First-principles data

## SrGa₂O₄ [I4̄, no. 82]
a calculation of effective masses (r2SCAN on HSE06's structure, without spin-orbit coupling) results
mean hole effective mass m_h*: 2.70 m_e
electron density-of-states effective mass: 0.39 m_e
smallest principal value of the conduction-band effective mass tensor: 0.38 m_e
m*_e along the heaviest axis: 0.41 m_e
splitting between the lowest and next conduction bands at the conduction band minimum: 3.67 eV
valence-band DOS effective mass: 3.23 m_e

## CsBr2Cl [Pmn21]
r2SCAN+rVV10 results
formation energy from the elements: -1.21 eV per atom

## K₂Cd(TeO₃)₂ [R3̄m, no. 166]
r2SCANh results
net magnetization: 0.00 μB per atom

## MoO₂ [Pbcn, no. 60]
r2SCAN meta-GGA results
net magnetization: 0.00 μB per atom

## LiHf₆Be₂₂ [Fm3̄m, no. 225]
r2SCAN meta-GGA results
atomic volume: 11.0 Å^3/atom

## Zn(HCO₂)(OH) [Cc, no. 9], gap: HSE06, wavelength: 589, thickness: 500
an independent-particle absorption spectrum (r2SCAN, shifted to HSE06's gap) results
Abbe no.: 54.6

## Sm₂ZnGe₂ [P4/mbm, no. 127]
r2SCAN meta-GGA results
remark: 4f moments left out
net magnetization: 0.00 μB per atom

## Ba₂HfSnO₆ [I4/mmm, no. 139]
HSE06 hybrid DFT results
net magnetization: 0.00 μB per atom

## Cs2CaSnO4 [I-4]
r2SCAN meta-GGA results
formation energy from the elements: -2.06 eV per atom

## TlSbO₂ [P4mm, no. 99]
HSE06 hybrid DFT results
calculated VBM–CBM gap: 2.38 eV

## TlPb(CO₃)F [P6̄m2, no. 187]
HSE06 hybrid DFT results
calculated VBM–CBM gap: 3.73 eV

## Li₃Al₂ [R3̄m, no. 166]
isotropic Eliashberg theory in PBEsol results
superconducting critical temperature T_c from the isotropic Eliashberg equations: 0.0 K

## rutile-type SiO₂
r2SCAN meta-GGA results
formation energy from the elements: -2.91 eV per atom
expt.: formation enthalpy -3.0207 eV/atom (stishovite, 298 K)

## Sr₂TiO₃(TeO₃) [R3, no. 146]
r2SCAN with independent particles and HSE06's gap, where absorption reaches 1 per μm results
remark: by direct transitions alone, 0.45 eV above the indirect gap
threshold energy hν for an absorption coefficient of 1 per micron: 4.16 eV

## NaCa3SbTe5 [Cm]
r2SCAN meta-GGA results
net magnetization: 0.00 μB per atom

## Li₃PbSb₃Te₇ [R3, no. 146]
r2SCAN+rVV10, averaged at 300 K results
mean hole effective mass m_h*: 0.37 m_e

## AgTaO3 [R-3c]
r2SCAN+rVV10 results
density: 9.32 g/cm^3
ΔE vs. competing phases: -7 meV per atom
atomization energy per atom: 6.28 eV per atom
expt.: AgTaO3 (perovskite type): density 9.244 g/cm³ (X-ray cell volume)

## ilmenite-type LiTaO3 [R-3]
PBE0 results
calculated VBM–CBM gap: 6.93 eV
expt.: LiTaO3 (R3c): band gap 4.7 eV

## (BrCl)2(BrF3) [P1]
HSE06 hybrid DFT results
calculated VBM–CBM gap: 3.12 eV

## LiYSe2 [R3m]
DD-r2SCANH with spin-orbit coupling results
excess of the smallest direct bandgap over the fundamental bandgap at the DD-r2SCANH level: 0.92 eV

## SrMg₂SiH₂ [P3̄m1, no. 164]
r2SCAN meta-GGA results
formation energy from the elements: -0.41 eV per atom

## LiPd₂H [I4/mmm, no. 139]
DFT (PBEsol) results
electrical resistivity of a square nanowire 8 nm wide at 300 K: 9.7 micro-ohm cm

## LaGa₂ [P6/mmm, no. 191]
r2SCAN meta-GGA results
density: 6.44 g/cm^3
ΔE vs. competing phases: -73 meV per atom
atomization energy per atom: 4.02 eV per atom
electronic DOS g(E_F): 0.45 per eV per atom

## CsH [Pm3̄m, no. 221], gap: HSE06
the Bethe-Salpeter equation (on r2SCAN's bands) results
BSE binding energy of the lowest singlet exciton: 0.371 eV
energy of the first bright exciton relative to the lowest singlet exciton: 0.000 meV
first bright exciton's total oscillator strength: 4.82 per nm³
first bright exciton's oscillator strength in its most strongly absorbed polarisation: 4.8 per nm³
ΔE_ST: 159.9 meV